With hybrid DFT (HSE06), we obtain for Sc2Ni2Ge (Immm) a density of states within about 0.2 eV of the Fermi level of 0.437 states/eV per atom.